DFT results

Crystal, Case, Functional, Remark, Result
Ru(0001) (clean surface), "reaction RuO4 → RuO3* + O* at a full inhibitor layer of hexafluoroacetylacetone (enol) (bound by Hhfac → C5HO2F6* + ½ H2; 2.5 per nm²), 10 Pa gas pressure, 1.57 nm² cell", transition-state theory on optB88-vdW//r²SCAN+rVV10, "not checked against measurements; from a constrained structure, not a true saddle; its electronic state is in doubt; other bonds change too; the rate leaves out the wait in a deeper state, so may be far too fast; the top may be a constrained point on the way into the layer; with estimated vibrations", log10(k_rev/s⁻¹) at 250 °C -24.9
"β-Si3N4(0001) with mixed OH/NH termination (6.0 and 6.0 groups per nm², respectively)", "reaction O-H* + Hf(NMe2)4 → O-Hf(NMe2)3* + HNMe2 (Hf(NMe2)4 = tetrakis(dimethylamido)hafnium), 10 Pa gas pressure, 1.50 nm² cell", transition-state theory on optB88-vdW//r²SCAN+rVV10, r2SCAN+rVV10 missed its lab check on sticking probabilities; a lower path may exist; the slab has a lower form, log10(k_rev/s⁻¹) at 250 °C 8.1; log10 of the reaction probability per impingement at T = 250 °C 0.0
a-HfO2 (6.7 OH/nm²), "reaction Hf(NEtMe)4 → HfC12H32N4(H)* (in which the surface's O-H bond parts, with what it took from the surface in brackets; Hf(NEtMe)4 = tetrakis(ethylmethylamido)hafnium) at a full inhibitor layer of acetic acid (bound by AcOH + OH* → C2H3O2* + H2O; 6.7 per nm²), less one molecule per cell,, 10 Pa gas pressure, 1.19 nm² cell", transition-state theory on ωB97M-V//r²SCAN+rVV10, not checked against measurements; one patch of a glass that a learned potential made; with estimated vibrations, log10(k_rev/s⁻¹) at 250 °C -1.4
W(110) (clean surface), "reaction MoCl5 → MoCl4* + Cl* at a full inhibitor layer of 3-hexyne (bound by hexyne → C6H9* + ½ H2; 3.4 per nm²), 10 Pa gas pressure, 1.48 nm² cell", transition-state theory on rev-vdW-DF2//r²SCAN+rVV10, "not checked against measurements; each molecule is taken to wait as the bound ion; from a constrained structure, not a true saddle; the inhibitors move aside, over an unknown barrier; the top may be a constrained point on the way into the layer; with estimated vibrations", log10(k_rev/s⁻¹) at 400 °C 8.6
Cu(111) (clean surface), "reaction HfCp(NMe2)3 → C11H22HfN3* + H* (by C-H scission; HfCp(NMe2)3 = (cyclopentadienyl)tris(dimethylamido)hafnium) at a full inhibitor layer of pyrrole (bound by pyrrole → C4H4N* + ½ H2; 4.0 per nm²), 10 Pa gas pressure, 1.48 nm² cell", transition-state theory on r²SCAN+rVV10, "not checked against measurements; a product has no bond to the surface, and might desorb; an unconfirmed saddle; the inhibitors move aside, over an unknown barrier; with estimated vibrations", log10(k_rev/s⁻¹) at 250 °C 8.1
bare TiSi2(001) in the C54 phase, "reaction MoCl5 → MoCl4* + Cl* at a full inhibitor layer of aniline (bound by aniline → C6H6N* + H*; 4.5 per nm²), less one molecule per cell,, 10 Pa gas pressure, 1.57 nm² cell", transition-state theory on rev-vdW-DF2//r²SCAN+rVV10, "not checked against measurements; from a constrained structure, not a true saddle; its electronic state is in doubt; the inhibitors move aside, over an unknown barrier; the slab has a lower form; with estimated vibrations", log10(k_rev/s⁻¹) at 400 °C 10.4
Co(0001) (clean surface), "reaction C6H17N2Si* + H2 → SiMe2(NMe2)2 + H* at a full inhibitor layer of bis(dimethylamino)dimethylsilane (bound by SiMe2(NMe2)2 → SiC6H17N2* + ½ H2; 0.7 per nm²), 10 Pa gas pressure, 1.47 nm² cell", transition-state theory on optB88-vdW//r²SCAN+rVV10, r2SCAN+rVV10 missed its lab check on layers' densities and losses; a higher saddle may lie on the way, log10(k_rev/s⁻¹) at 250 °C 5.0; log10 of the reaction probability per impingement at T = 250 °C -3.2
"methylated amorphous SiO2 (a model of SiOCH), with 2.8 Si-CH3 and 1.4 OH per nm², carrying the product of O-H* + Ru(C6H6)(chd) → O-Ru(C6H6)(chd·H)*", "reaction Ru(C6H6)(chd·H)* + H2 → Ru(chd·H)(H2)* + C6H6 (with further changes of bonds), 1.45 nm² cell, gas at 10 Pa", transition-state theory on r²SCAN+rVV10, not checked against measurements; a lower path may exist; one patch of a glass that a learned potential made; other bonds change too; the slab may have a lower form, log10(k_rev/s⁻¹) at 250 °C 8.4